crystal, case, functional, remark, result
"amorphous MoO3 with 4.1 OH per nm² (a model of molybdenum's native oxide), carrying the product of Ru(chd)(CO)3 → Ru(chd)(CO)2* + CO", "H2 adsorbed, 1.46 nm² slab cell, gas phase at 10 Pa", transition-state theory on HSE06-D3(BJ)//r2SCAN+rVV10, not checked against measurements; its electronic state is in doubt; one patch of a glass that a learned potential made; the precursor's own reaction is doubtful, "log10 of the equilibrium fractional coverage of the molecular (non-dissociated) precursor state at 250 °C, ignoring its reactions -8.5"
alpha-cristobalite SiO2(101) with 4.9 surface OCH3 sites/nm², "reaction HfCl4 → HfCl3* + Cl* (opening one of the surface's Si-O bonds), 1.63 nm² slab cell, gas phase at 10 Pa", transition-state theory on HSE06-D3(BJ)//r2SCAN+rVV10, r2SCAN+rVV10 missed its lab check on sticking probabilities; a higher saddle may lie on the way; with estimated vibrations, "log10 k_fwd (k_fwd in s⁻¹, adsorbed reactant) at 250 °C -5.8"
"Ru(0001), with a full layer of H in fcc hollows", "reaction MoOCl4 → MoCl4* + O*, 1.01 nm² cell", rev-vdW-DF2//r2SCAN+rVV10, r2SCAN+rVV10 missed its lab check on barriers, ΔE_TS (vs. separated reactants) 0.95 eV
pristine Cu(111), "reaction Hf(NMe2)4 → Hf(NMe2)3* + NMe2* (Hf(NMe2)4 = tetrakis(dimethylamido)hafnium) at a full inhibitor layer of butyltrihydroxysilane (bound by Si(nBu)(OH)3 → SiC4H11O3* + ½ H2; 5.4 per nm²), less one molecule per cell,, 1.48 nm² of surface per supercell", rev-vdW-DF2//r2SCAN+rVV10, "not checked against measurements; a surface atom is drawn up, over an unknown barrier; from a constrained structure, not a true saddle; the inhibitors move aside, over an unknown barrier; the reference layer relaxed to a lower form", ΔE_TS (vs. separated reactants) 3.39 eV; activation barrier from the adsorbed state 3.89 eV
amorphous HfO2 with 6.7 OH per nm², "reaction O-H* + Hf(NMe2)4 → O-Hf(NMe2)3* + HNMe2 (Hf(NMe2)4 = tetrakis(dimethylamido)hafnium) at a full inhibitor layer of 1-hexyne (bound by BuCCH + OH* → C6H9* + H2O; 5.0 per nm²), less one molecule per cell,, 1.19 nm² cell", HSE06-D3(BJ)//r2SCAN+rVV10, "not checked against measurements; a surface atom is drawn up, over an unknown barrier; one patch of a glass that a learned potential made", E(adsorbed products) − E(separated reactants) 0.00 eV
clean TiN(100), "(1,3-cyclohexadiene)(p-cymene)ruthenium adsorbed on a full inhibitor layer of acetylacetone (enol) (bound by Hacac → C5H7O2* + ½ H2; 3.4 per nm²), less one molecule per cell,, 1.78 nm² of surface per supercell", r2SCAN+rVV10, its electronic state is in doubt, shortest H(molecule)–H(inhibitor) distance 2.08 angstrom; precursor Ru height above the top non-hydrogen atom of the undisturbed layer 3.3 angstrom; net molecular charge in the adsorbed state (Bader partitioning) 0.00 e
pristine W(110), "reaction [C8H17S]* + HfCl4 → Cl* + [C8H17S]HfCl3* at a full inhibitor layer of 1-octanethiol (bound by OctSH → C8H17S* + ½ H2; 6.1 per nm²), less one molecule per cell,, 1.48 nm² of surface per supercell", r2SCAN+rVV10, not checked against measurements; the top may be a constrained point on the way into the layer, ΔE_TS (vs. separated reactants) 1.11 eV
"m-ZrO2(-111), hydroxylated with 4.5 μ2-OH per nm², bearing the product of O-H* + MoO2Br2 → O-MoO2Br* + HBr", "reaction MoO2Br* + H2 → MoHOBr(OH)*, 1.33 nm² slab cell, gas phase at 10 Pa", transition-state theory on ωB97M-V//r2SCAN+rVV10, not checked against measurements; with estimated vibrations, "log10 k_fwd (k_fwd in s⁻¹, adsorbed reactant) at 250 °C -6.4"
2×1-reconstructed Ge(100) with both atoms of each dimer terminated by one H apiece, "SiHCl3 adsorbed, 1.28 nm² of surface per supercell", transition-state theory on ωB97M-V//r2SCAN+rVV10, not checked against measurements, "150 °C rate constant for desorption as the intact molecule, as log10(k/s⁻¹) 12.3"
"native cobalt oxide, modelled as wurtzite CoO(0001) with 5.7 bridging OH/nm²", "reaction Ru(EtCp)2 → C14H17Ru* + H* (by C-H scission, and then H2O leaves to the gas; Ru(EtCp)2 = bis(ethylcyclopentadienyl)ruthenium) at a full inhibitor layer of 3-hexyne (bound by hexyne + H* → C6H11*; 2.8 per nm²), 1.40 nm² slab cell, gas phase at 10 Pa", transition-state theory on optB88-vdW//r2SCAN+rVV10, "not checked against measurements; from a constrained structure, not a true saddle; the highest top is that of the by-product's leaving; the true top may be higher; this method nearly closes the oxide's gap; with estimated vibrations", "log10 of the net turnover frequency in s⁻¹ at 150 °C, neglecting competing reactions -22.9; log10 of the net turnover frequency in s⁻¹ at 250 °C, neglecting competing reactions -18.8; log10 of the net turnover frequency in s⁻¹ at 350 °C, neglecting competing reactions -15.9"
pristine Co(0001), "reaction CCTBA → Co2(CO)5(C6H10)* + CO* (CCTBA = dicobalt hexacarbonyl tert-butylacetylene), 1.47 nm² slab cell, gas phase at 10 Pa", transition-state theory on rev-vdW-DF2//r2SCAN+rVV10, "this method missed its lab check on sticking probabilities; from a constrained structure, not a true saddle; with estimated vibrations", "log10 k_fwd (k_fwd in s⁻¹, adsorbed reactant) at 250 °C 9.7"
(2×1) oxygen-covered Mo(110) surface (½ ML in threefold sites), "reaction Hf(NMe2)4 → HfC6H18N3* + C2H6N* (Hf(NMe2)4 = tetrakis(dimethylamido)hafnium) at a full inhibitor layer of butanethiol (bound by BuSH → C4H9S* + ½ H2; 5.0 per nm²), less one molecule per cell,, 1.82 nm² slab cell, gas phase at 10 Pa", transition-state theory on rev-vdW-DF2//r2SCAN+rVV10, "not checked against measurements; from a constrained structure, not a true saddle; the inhibitors move aside, over an unknown barrier; the reference layer relaxed to a lower form; with estimated vibrations", "log10 k_fwd (k_fwd in s⁻¹, adsorbed reactant) at 250 °C -24.3"